Calculated properties

CuScCaSrO6 (F-43m, no. 216) / DFT-r2SCAN / mass density: 4.691 g/cm^3 / ⟨dNN⟩: 2.052 Å / cell parameter a: 7.777 Å / mean bond length at the Sr site for 12-fold coordination: 2.751 Å / mean bond length at the Ca site for 12-fold coordination: 2.751 Å
TiMg2O4 (Pbam, no. 55), Ti-site vanadium, 1-in-4 replacement / DFT-PBEsol / computed widest gap in the density of states around EF: 1.657 eV / computed energy gap between occupied and unoccupied states: 0.034 eV
ordered Cd0.5Hg0.25Zn0.25Te (Amm2, no. 38), Zn-site Cu (Cu_Zn), 1-in-4 replacement / DFT-r2SCAN (remark: doubtful) / energy of substitution: 1.28 eV
ordered Mg0.4Cd0.6Se0.4Te0.6 (Cm, no. 8), (010) face, film 4.5 angstroms in thickness / DFT-r2SCAN / CBM depth below vacuum: 3.20 eV
AuYSi (P63mc, no. 186), neutral vacant Y site (Va_Y), 24-atom host supercell, chemical potentials taken from the elemental phases / optB88-vdW (remark: doubtful: it includes the strain energy of another functional's geometry) / ΔEf: 3.97 eV
ZrPtPd2 (Cmcm), (001) surface, 4.6 Å film / EAM (force field) / surface energy σ: 1.68 J/m²
Zr2MoGe2 (P4/mbm) / optPBE-vdW (remark: doubtful: it includes the strain energy of another functional's geometry) / formation energy from the elements: -0.65 eV/atom
Cu2SiSe3 (Cmc21, no. 36), (100) face, film 17.2 angstroms in thickness / DFT (LDA) / CBM depth below vacuum: 3.96 eV
AlGa2Pd2 (P-3m1, no. 164), (11-20) face, film 8.4 angstroms in thickness / DFT-HSE06 (remark: doubtful) / density of electronic states g(E) within roughly 0.2 eV on either side of the Fermi level: 0.336 states/eV per atom
Ru3NbTaCa (I4/mmm, no. 139) / SevenNet-l3i5 (machine-learned potential) / volume: 17.4 Å^3/atom
TlBaO6I (P312, no. 149) / DFT-HSE06 / cell parameter a: 5.552 Å / unit cell dimension c: 5.615 Å
Pt2HfS6 (R-3, no. 148), freestanding sheet, 2 layers thick / PET-OMAD-S+D3(BJ) (machine-learned potential) / cleaving energy: 0.72 J/m²
ordered In0.2Al0.8P0.2As0.8 (Cm, no. 8), (010) face, film 4.0 angstroms in thickness / DFT-HSE06 / CBM depth below vacuum: 3.46 eV
In2AlSe3 (P1, no. 1), freestanding sheet, 1-layer slab / vdW-DF-C09 (remark: doubtful: it includes the strain energy of another functional's geometry) / formation energy from the elements: -0.51 eV/atom
Al4CO4 (Cmc21, no. 36), C-site S (S_C), 1-in-4 replacement / r2SCANh / computed widest gap in the density of states around EF: 2.775 eV / computed energy gap between occupied and unoccupied states: 1.631 eV
ordered Ge0.5Si0.5O2 (Cmmm, no. 65), (010) face, film 12.3 angstroms in thickness / DFT-HSE06 / ⟨dNN⟩: 1.785 Å / film thickness measured between the outermost atomic centers: 11.57 Å / minimum nearest-neighbour distance: 1.685 Å
Al3Rh2Fe (P4/mmm, no. 123), (101) face, film 8.3 angstroms in thickness / DFT (LDA) / magnetization M: 0.15 μB/atom
Al2Ni3Co (P4mm, no. 99), Al-site Ga (Ga_Al) (next to 4 Co and 4 Ni), 1-in-8 replacement / DFT-r2SCAN (remark: doubtful) / net spin magnetic moment per cell: 6.431 μB
GaSi2GeC3N (Pm) / PET-OMAD-S (machine-learned potential) / formation energy from the elements: -0.21 eV/atom
Al5NiRh2Ru2, (110)-oriented slab, around 8 angstroms thick, outermost ruthenium swapped out for copper / vdW-DF3-opt1 / work function Φ: 4.96 eV
Ni20Fe3B6 (Fm-3m, no. 225), neutral vacant Ni site (Va_Ni) (3-fold site), simulation box of 29 atoms / DFT-r2SCAN / density of electronic states g(E) within roughly 0.4 eV on either side of the Fermi level: 0.709 states/eV per atom / near-EF spin polarization: -36.35 % / net spin magnetic moment per cell: 14.27 μB / maximum local spin moment: 3.489 μB
NbSn2 (I4/mcm), (101) surface, 4.3 Å film / PET-OMat-S (machine-learned potential) / surface energy σ: 0.86 J/m²
RhMnBaAsP (C2221, no. 20) / DFT-PBEsol / formation energy from the elements: -0.83 eV/atom
SnGaAu2La (P4/nmm, no. 129), (100) face, film 9.1 angstroms in thickness / r2SCAN+SOC / surface energy σ: 1.01 J/m²
Pd4Cu2TiY (Pmm2, no. 25) / WC (remark: doubtful: it includes the strain energy of another functional's geometry) / formation energy from the elements: -0.54 eV/atom
MnAu3 (I4/mmm), (100) surface, 4.0 Å film / BEEF-vdW / density of electronic states g(E) within roughly 0.2 eV on either side of the Fermi level: 0.401 states/eV per atom / near-EF spin polarization: -20.97 % / maximum local spin moment: 4.147 μB
AgSr5O6 (C2/m, no. 12), (010) face, film 15.8 angstroms in thickness / DFT-r2SCAN / surface energy σ: 1.10 J/m²
Pt3Co (Pm-3m, no. 221), (111) face, film 6.6 angstroms in thickness / DFT-HSE06 / computed bandgap: 0.00 eV
hexagonal ZrO, (10-10) face, film 16.7 angstroms in thickness / DFT-HSE06 / computed bandgap: 0.00 eV
ordered Si0.25Ge0.75 (I-42d, no. 122) / DFT-HSE06 / computed bandgap: 1.08 eV
PtRhFe4 (F-43m, no. 216), neutral antisite Fe on the Rh sublattice (Fe_Rh), simulation box of 24 atoms / SOGGA11 / density of electronic states g(E) within roughly 0.4 eV on either side of the Fermi level: 1.233 states/eV per atom / near-EF spin polarization: 13.21 % / net spin magnetic moment per cell: 40.81 μB / maximum local spin moment: 2.906 μB
ordered Mg0.5Hg0.25Zn0.25S (P3m1, no. 156), (11-20) face, film 4.0 angstroms in thickness / DFT-HSE06 / ⟨dNN⟩: 2.333 Å / film thickness measured between the outermost atomic centers: 2.348 Å / minimum nearest-neighbour distance: 2.194 Å